Calculated properties

We ran r²SCAN on CuMg2AlSe4 (Pmn2_1) and found that its density is 3.95 g/cm³, its energy above competing phases is 17 meV/atom and its cohesive energy is 3.72 eV/atom.
We ran r²SCAN on ordered Mg0.25Cd0.5Zn0.25Te (I-42m) and found that its density is 5.15 g/cm³, its energy above competing phases is 8 meV/atom and its cohesive energy is 2.48 eV/atom.
We ran r²SCAN+rVV10 on PbSe3 (P21/m) and found that its density is 6.08 g/cm³, its energy above competing phases is 100 meV/atom and its cohesive energy is 3.04 eV/atom.
We ran r²SCAN+rVV10 on Cu2MgGeSe4 (I-42m) and found that its density is 5.02 g/cm³, its energy above competing phases is 24 meV/atom and its cohesive energy is 3.68 eV/atom.